Computed values

Within PBEsol+DMFT, MnAlGe (Pnma) is found to have a largest paramagnetic-state d-shell local moment at long times of 0.117 μ_B and a max. instantaneous d moment of 1.814 μ_B.
Within PBEsol+DMFT, ScNbSi (P4/nmm) is found to have a largest paramagnetic-state d-shell local moment at long times of 0.081 μ_B and a max. instantaneous d moment of 1.722 μ_B.
Within PBEsol+DMFT, a Fe-on-Pt substitution (site 2 of 2) in Co₄Pt₃Pd (P4/mmm) (doped with 16.7% iron) is found to have a largest paramagnetic-state d-shell local moment at long times of 2.641 μ_B and a max. instantaneous d moment of 2.855 μ_B.
A Br-on-S substitution (site 3 of 3) in La₃TiAlS₇ (P6₃) (sublattice concentration 1/14) was studied in PBEsol+DMFT, where its largest paramagnetic-state d-shell local moment at long times equals 1.801 μ_B and its max. instantaneous d moment equals 2.149 μ_B.
Heusler Co₂FeSi was studied in PBEsol+DMFT, where its largest paramagnetic-state d-shell local moment at long times equals 2.482 μ_B and its max. instantaneous d moment equals 2.696 μ_B.
Within PBEsol+DMFT, RuRhCr₂P₄ (Pm) (remark: not the ground state) is found to have a largest paramagnetic-state d-shell local moment at long times of 0.762 μ_B, a max. instantaneous d moment of 2.037 μ_B and a quasiparticle mass renormalisation of 1.717.
V₂Zn₃HgGa₂ (Fmmm) was studied in PBEsol+DMFT, where its largest paramagnetic-state d-shell local moment at long times equals 0.704 μ_B, its max. instantaneous d moment equals 2.119 μ_B and its quasiparticle mass renormalisation equals 1.605.
Within PBEsol+DMFT, Ge2MnTe4 (R-3m) is found to have a largest paramagnetic-state d-shell local moment at long times of 3.592 μ_B and a max. instantaneous d moment of 3.744 μ_B.
Pd3Ag2Sb (P2/m) was studied in PBEsol+DMFT, where its largest paramagnetic-state d-shell local moment at long times equals 0.018 μ_B, its max. instantaneous d moment equals 0.653 μ_B and its quasiparticle mass renormalisation equals 1.022.
A Pd-on-Zn substitution in stannite Cu₂ZnGeS₄ (sublattice concentration 1/5) was studied in PBEsol+DMFT, where its largest paramagnetic-state d-shell local moment at long times equals 0.065 μ_B and its max. instantaneous d moment equals 0.534 μ_B.
CrPt (P4/mmm) was studied in PBEsol+DMFT (remark: not the ground state), where its largest paramagnetic-state d-shell local moment at long times equals 1.530 μ_B and its max. instantaneous d moment equals 2.554 μ_B.
A neutral Al-on-Mn antisite in FeMnAl2 (P4/mmm) (32-atom cell) was studied in PBEsol+DMFT, where its largest paramagnetic-state d-shell local moment at long times equals 3.059 μ_B and its max. instantaneous d moment equals 3.294 μ_B.
Ti₃CoZn₂ (P4/mmm) was studied in PBEsol+DMFT, where its largest paramagnetic-state d-shell local moment at long times equals 0.427 μ_B, its max. instantaneous d moment equals 1.748 μ_B and its quasiparticle mass renormalisation equals 1.440.
A (0001) film of Ti2W3 (about 9 Å thick ({111} on the underlying cubic axes)) was studied in PBEsol+DMFT, where its largest paramagnetic-state d-shell local moment at long times equals 0.324 μ_B, its max. instantaneous d moment equals 1.661 μ_B and its quasiparticle mass renormalisation equals 1.155.
Within PBEsol+DMFT, an Al-on-Ni substitution in NiZrGeAs (P4/nmm) (sublattice concentration 1/8) is found to have a largest paramagnetic-state d-shell local moment at long times of 0.078 μ_B and a max. instantaneous d moment of 0.964 μ_B.
Within PBEsol+DMFT, a neutral Cr vacancy defect in KCrSeTe (R3m) (28 atoms per supercell) is found to have a largest paramagnetic-state d-shell local moment at long times of 3.315 μ_B and a max. instantaneous d moment of 3.528 μ_B.
SnZnCrSe4 (Imma) was studied in PBEsol+DMFT, where its largest paramagnetic-state d-shell local moment at long times equals 3.623 μ_B and its max. instantaneous d moment equals 3.796 μ_B.
Within PBEsol+DMFT, ZnTiN2 (Pna21) is found to have a largest paramagnetic-state d-shell local moment at long times of 0.000 μ_B and a max. instantaneous d moment of 1.314 μ_B.
Within PBEsol+DMFT, a Pd-on-Al substitution in MnAl (Pm3̄m) (sublattice concentration 1/16) is found to have a largest paramagnetic-state d-shell local moment at long times of 2.746 μ_B and a max. instantaneous d moment of 3.089 μ_B.
A slab cut parallel to the (100) plane of Sc₄TiAs₅ (parent-cubic {310} orientation, thickness of about 8 Å, with replacement of the outermost scandium by magnesium) was studied in PBEsol+DMFT, where its largest paramagnetic-state d-shell local moment at long times equals 0.051 μ_B, its max. instantaneous d moment equals 1.550 μ_B and its quasiparticle mass renormalisation equals 1.031.
Fe2Co3Pt4 (C2/m) was studied in PBEsol+DMFT, where its largest paramagnetic-state d-shell local moment at long times equals 2.553 μ_B and its max. instantaneous d moment equals 2.796 μ_B.
Within PBEsol+DMFT, a Ti-on-vanadium substitution in V₂MoCo (Fm3̄m) (sublattice concentration 1/16) is found to have a largest paramagnetic-state d-shell local moment at long times of 0.466 μ_B and a max. instantaneous d moment of 1.853 μ_B.
A slab cut parallel to the (010) plane of MnB₄ (~11 Å thick) was studied in PBEsol+DMFT, where its largest paramagnetic-state d-shell local moment at long times equals 0.455 μ_B, its max. instantaneous d moment equals 1.942 μ_B and its quasiparticle mass renormalisation equals 1.585.
Within PBEsol+DMFT, VHf3NbC5 (Imm2) is found to have a largest paramagnetic-state d-shell local moment at long times of 0.199 μ_B, a max. instantaneous d moment of 1.766 μ_B and a quasiparticle mass renormalisation of 1.132.